| formula | case | functional | remark | result |
|---|---|---|---|---|
| amorphous HfO2 with 6.7 OH/nm² | tetrakis(tert-butoxo)hafnium adsorbed on a full inhibitor layer of (dimethylamino)trimethylsilane (bound by SiMe3(NMe2) + H* → SiC3H9* + C2H7N; 2.5 per nm²), less one molecule per cell,, surface cell area 1.19 nm², p = 10 Pa | transition-state theory on optB88-vdW//r²SCAN+rVV10 | not checked against measurements; crowded by its periodic images; one patch of a glass that a learned potential made; with estimated vibrations | log10 of the equilibrium fractional coverage by the intact molecule, ignoring reactions (250 °C) -1.6 |
| clean W(110) | butylamine adsorbed, surface cell area 1.13 nm², p = 10 Pa | transition-state theory on rev-vdW-DF2//r²SCAN+rVV10 | this method missed its lab check on desorption | log10 of the equilibrium fractional coverage by the intact molecule, ignoring reactions (250 °C) 0.0 |
| amorphous SiO2 with 4.1 OH/nm² | tricarbonyl(trimethylenemethane)ruthenium adsorbed on a full inhibitor layer of 1,3-dimethylimidazol-2-ylidene (bound by IMe + H* → C5H9N2*; 0.7 per nm²), surface cell area 1.45 nm², p = 10 Pa | transition-state theory on optB88-vdW//r²SCAN+rVV10 | not checked against measurements; one patch of a glass that a learned potential made; the slab has a lower form; with estimated vibrations | log10 of the equilibrium fractional coverage by the intact molecule, ignoring reactions (250 °C) -5.8 |
| amorphous TiO2 with 4.1 OH/nm² | tetrakis(dimethylamido)molybdenum adsorbed, surface cell area 1.46 nm², p = 10 Pa | transition-state theory on optB88-vdW//r²SCAN+rVV10 | not checked against measurements; an electron probably moves on adsorption; one patch of a glass that a learned potential made | log10 of the equilibrium fractional coverage by the intact molecule, ignoring reactions (250 °C) 0.0 |
| bare Ru(0001) | bis(ethylcyclopentadienyl)ruthenium adsorbed on a full inhibitor layer of 1,2,4-triazole (bound by triazole → C2H3N3*; 3.8 per nm²), less one molecule per cell,, 1.57 nm² cell, gas at 10 Pa | transition-state theory on rev-vdW-DF2//r²SCAN+rVV10 | not checked against measurements; with estimated vibrations | log10 of the equilibrium fractional coverage by the intact molecule, ignoring reactions (250 °C) -6.7 |
| Si(100)-(2×1), with one H on each dimer atom, carrying the product of Si-H* + RuCpEt(CO)2 → Si-RuEt(CO)2* + CpH | H2 adsorbed, surface cell area 1.18 nm², p = 10 Pa | transition-state theory on HSE06-D3(BJ)//r²SCAN+rVV10 | not checked against measurements; includes a rearrangement of the surface | log10 of the equilibrium fractional coverage by the intact molecule, ignoring reactions (250 °C) -3.7 |
| clean Mo(110) | MoCl5 adsorbed on a full inhibitor layer of 1-hexyne (bound by BuCCH → C6H9* + ½ H2; 5.9 per nm²), less one molecule per cell,, surface cell area 1.54 nm², p = 10 Pa | transition-state theory on rev-vdW-DF2//r²SCAN+rVV10 | not checked against measurements; it binds more strongly between the inhibitors; the adsorbed precursor is ionized, so this holds only at about one per cell; with estimated vibrations | log10 of the equilibrium fractional coverage by the intact molecule, ignoring reactions (400 °C) -5.9 |
| clean Cu(111) | tetrakis(dimethylamido)hafnium adsorbed on a full inhibitor layer of butanethiol (bound by BuSH → C4H9S* + ½ H2; 6.1 per nm²), surface cell area 1.48 nm², p = 10 Pa | transition-state theory on optB88-vdW//r²SCAN+rVV10 | not checked against measurements; with estimated vibrations | log10 of the equilibrium fractional coverage by the intact molecule, ignoring reactions (250 °C) -9.2 |
| a-Si3N4 with an areal density of 4.3 per nm² for NH2 and 4.3 per nm² for NH | Si2Cl6 adsorbed, surface cell area 1.16 nm², p = 10 Pa | transition-state theory on HSE06-D3(BJ)//r²SCAN+rVV10 | not checked against measurements; includes a surface proton's move; one patch of a glass that a learned potential made; the slab has a lower form | log10 of the equilibrium fractional coverage by the intact molecule, ignoring reactions (250 °C) -1.2 |
| amorphous InGaZnO4 with 6.9 OH/nm² | HfCl4 adsorbed on a full inhibitor layer of aniline (bound by aniline + OH* → C6H6N* + H2O; 4.3 per nm²), less one molecule per cell,, surface cell area 1.16 nm², p = 10 Pa | transition-state theory on r²SCAN+rVV10 | not checked against measurements; one patch of a glass that a learned potential made; the slab has a lower form; with estimated vibrations | log10 of the equilibrium fractional coverage by the intact molecule, ignoring reactions (250 °C) -2.7 |
| bare Ta(110) | aniline adsorbed, 1.23 nm² cell, gas at 10 Pa | transition-state theory on r²SCAN+rVV10 | - | log10 of the equilibrium fractional coverage by the intact molecule, ignoring reactions (250 °C) 0.0 |
| bare TiN(100) | RuO4 adsorbed on a full inhibitor layer of CF3COOH (bound by CF3COOH → C2O2F3* + ½ H2; 5.6 per nm²), 1.78 nm² cell, gas at 10 Pa | transition-state theory on rev-vdW-DF2//r²SCAN+rVV10 | not checked against measurements; its electronic state is in doubt; with estimated vibrations | log10 of the equilibrium fractional coverage by the intact molecule, ignoring reactions (250 °C) -10.5 |